An In atom (bonded to 5 O at 2.09 to 2.41 Å) in amorphous In-Zn-O with In:Zn = 1:5 (defect-free, quenched sample 6) was studied in LAK on r2SCAN geometries (remark: such values missed their lab check, which had only other elements; a learned potential made the glass), where its indium-115 quadrupolar coupling C_Q equals 182 MHz.
Ag$_\text{Zn}$–N$_\text{O}$ in wurtzite zinc monoxide [P6$_3$mc] (charge +1, spin 1/2, about Cs symmetry, nucleus: Ag with 1 N at 2.12 Å, 2 O at 2.32 to 2.33 Å and 1 Zn at 2.71 Å, part of the defect, 2.12 Å from the atom with the most spin) was studied in DD-PBE0 on HSE06 geometries (remark: this charge is never the stable one; the ground state is unsure), where its atomic spin population (Voronoi partitioning) equals -0.039 electrons.
The Mn$_\text{Hf}$ defect in hafnium zirconate (HfZrO$_4$) [Pc] (polar orthorhombic phase, Hf and Zr in alternate (001) planes, charge +1, spin 2, about C1 symmetry, nucleus: O with 1 Mn at 1.97 Å, 1 Zr at 2.41 Å and 1 Hf at 2.51 Å, 1.97 Å from the atom with the most spin) was studied in r2SCAN on HSE06 geometries (remark: a state with opposed spins is lower; the ground state is unsure), where its C$_Q$(¹⁷O) equals -10.5 MHz and its atomic spin population (Voronoi partitioning) equals 0.739 electrons.
a restructured bare (001) surface of monoclinic ZrO$_2$ following uptake of 8.4 HBr per nm² (1.07 nm² cell) was studied in r2SCAN+rVV10 (remark: a rebuilt layer, which a real surface needn't reach), where its Q$_{Bader}$ (mean) of added Br bound to 1 Zr equals -0.61 e and its d(Br-Zr), mean for added Br bonded to 1 Zr equals 2.660 angstrom.
Re on Si's site at the Frank partial of interstitial type in Si [Fd-3m] (Burgers vector 1/3⟨111⟩, line along ⟨110⟩, fault plane (111), core structure: 5/7 ring, with every atom fourfold, one defect per 15.4 Å of line) was studied in HSE06 on r2SCAN geometries (remark: not checked against measurements), where its lowest-formation-energy charge state in the dislocation core, E$_F$ at midgap equals -1 e, its thermodynamically stable defect charge state in bulk, midgap Fermi level equals -1 e, its (+1/0) transition level above the bulk valence band maximum for the defect at the dislocation core equals 0.24 eV, its (0/-1) transition level above the bulk valence band maximum for the defect at the dislocation core equals 0.43 eV and its (0/-1) transition level above the bulk valence band maximum for the defect in bulk material equals 0.48 eV.
Within r2SCAN molecular dynamics, the recoil ejection of Ti from the surface of bare rutile TiO$_2$(110) (kick along the outward normal to the Ti atom, which has 5 Ti-O bonds to the surface and lies 1.44 Å below the highest atom, 1.15 nm² cell at 0 K, one trajectory after a recoil of 27.24 eV) is found to have an E$_{kin}$,⊥ of the Ti atom at 47.13 fs of 5.64 eV, an E$_{kin}$,⊥ of the Ti atom at 57.1 fs of 4.37 eV, an E$_{kin}$,⊥ of the Ti atom at 70.62 fs of 3.51 eV and an E$_{kin}$,⊥ of the Ti atom at 85.46 fs of 3.02 eV.
Within DD-PBE0 on HSE06 geometries, the Ga$_\text{P}$ defect in cubic gallium monophosphide (charge 0, spin 1, about C3v symmetry, nucleus: Ga with 4 Ga at 2.35 to 2.50 Å, part of the defect and with the most spin) (remark: the ground state is unsure; the isotropic part lacks core polarization) is found to have a Fermi contact term for ⁶⁹Ga of -70.0 MHz and a ⁶⁹Ga anisotropic hyperfine parameter b (A∥ = a + 2b) of -42.9 MHz.
Within r2SCAN, the complex formed by Sc replacing Si and vanadium replacing Si in 4H-carborundum (on the quasi-cubic site of Si and the quasi-cubic site of Si, net spin 1 μB at charge +1 and 0 μB at charge 0, in a metastable form at charge 0) (remark: one charge would lose its carrier to a band) is found to have a configuration coordinate displacement ΔQ for the +1/0 transition of 0.93 amu^½ Å and a maximum displacement of any atom between the q = +1 and q = 0 geometries of 0.12 angstrom.